Simulation summary

Within BLYP, a (110)-oriented surface of B2 AlRu [#221] (6.3 Å film) is found to have a density of states within about 0.2 eV of the Fermi level of 0.940 states/eV per atom.